First-principles data

r²SCAN+rVV10 predicts that an α-In2Se3-type monolayer of GaInSSe2 with Se-Ga-S-In-Se stacking from the bottom (the polar form is the one with its fourfold metal below, uniform polarization reversal at fixed lattice, starting with the fourfold metal below and sixfold above, s is the path length over all atoms) (remark: not checked against measurements) has a vertical position of the middle anion relative to the mean of the two metal heights (positive up) at s = 0.32 Å of 0.28 Å, a vertical position of the middle anion relative to the mean of the two metal heights (positive up) at s = 0.64 Å of 0.25 Å, a vertical position of the middle anion relative to the mean of the two metal heights (positive up) at s = 0.97 Å of 0.21 Å, a vertical position of the middle anion relative to the mean of the two metal heights (positive up) at s = 1.29 Å of 0.16 Å, a vertical position of the middle anion relative to the mean of the two metal heights (positive up) at s = 1.62 Å of 0.09 Å and a vertical position of the middle anion relative to the mean of the two metal heights (positive up) at s = 1.95 Å of 0.00 Å.